Simulation summary

orthorhombic silver indium disulfide, (100)-oriented surface, 7.0 Å thick film by DFT-HSE06 → surface energy 0.4 J/m²
orthorhombic RuWO₅ in Pmma by DFT-PBEsol → density of states within about 0.4 eV of the Fermi level 0.200 states/eV per atom
orthorhombic ScSCl in Pmmn, isolated sheet, 1L by HSE06+D3 → theoretical smallest direct gap 3.281 eV, hole mass (harmonic mean over directions) 0.445 m_e
orthorhombic Sr₃Rh₈B₆ in Fmmm, carbon-for-boron substitution (C_B) (5-fold site), 1-in-12 replacement by DFT-r2SCAN → lattice constant a 5.567 Å, lattice constant b 9.983 Å, lattice constant c 17.03 Å, mean distance from the doped site to its 5 nearest neighbours 2.117 Å, change in volume per atom -0.336 %
monoclinic Ca₃Ga₂Ge₄ in C2/m by PET-MAD-S 1.6 (machine-learned potential) (remark: without LO-TO splitting) → top optical phonon 245 cm⁻¹
hexagonal IrRhZn₄Si₂ in P-6m2, (11-20)-oriented surface, 4.0 Å thick film by PBEsol+DMFT → theoretical band gap 0.0 eV
orthorhombic ZrSnS₃Se in Pmn2₁, neutral native tin interstitial (Snᵢ), supercell size: 24 atoms, reference: pure elements by r2SCAN+D3(BJ) (remark: doubtful: the cells may differ in a second way, such as a distortion that only some of them made, so their differences needn't come from the stated change) → defect formation energy -0.3 eV
monoclinic TaSnPtS₆ in Cm, isolated sheet, 1L by optB86b-vdW → theoretical band gap 0.0 eV